Calculated properties

Formula & Symmetry & Method & Coefficient of direct absorption for 589 nm light [per μm] & Theoretical maximum power conversion efficiency of a 0.5 μm thick solar cell from direct absorption [%] \\
\hline
LiHfCoSn & F-43m, No. 216 & r²SCAN shifted to the HSE06 gap & 0.00 & 13.5 \\
CoAl2S4 & Fd-3m, No. 227 & r²SCAN shifted to the HSE06 gap & 0.00 & 4.8 \\
NaCl-type CuCl & - & r²SCAN shifted to the HSE06 gap & 0.00 & 0.0 \\
CrSbS & P213 & r²SCAN shifted to the HSE06 gap & 34 & 16.7 \\
TaMnCoAl & F-43m, No. 216 & r²SCAN shifted to the HSE06 gap & 22 & 28.6 \\
ZnO & Pm-3n & r²SCAN shifted to the HSE06 gap & 0.00 & 8.7 \\
NbOsSb & F-43m, No. 216 & r²SCAN shifted to the HSE06 gap & 0.00 & 5.4 \\
Cs4Pa3US12 & Im-3m, No. 229 & r²SCAN+rVV10 shifted to the HSE06 gap & 10 & 27.6 \\
Tm3Au3Sb4 & I-43d & r²SCAN shifted to the HSE06 gap & 73 & 23.2 \\
LiTaOsSn & F-43m & r²SCAN shifted to the HSE06 gap & 0.00 & 9.9 \\
Sr3LaAs3 & P2_13, No. 198 & r²SCAN+rVV10 shifted to the HSE06 gap & 8.9 & 28.9 \\
Ba2SmOsO6 & Fm-3m, No. 225 & r²SCAN shifted to the HSE06 gap & 0.00 & 6.1 \\